Calculated properties

Crystal	Case	Method	Remark	Surface stress σs parallel to the 3.01 Å side of the cell (+ tensile, − compressive) [N/m]	Transverse surface stress (90° to the 3.01 Å cell axis, tensile > 0) [N/m]	Magnitude of the surface shear stress along the 3.01 Å cell edge [N/m]
isolated ZnO(110) slab of 3 cation planes built from the B1 (Fm-3m) phase	bare	r2SCAN+rVV10	not checked against measurements; it may have no barrier to the lower form; only metastable	-1.57	8.15	0.02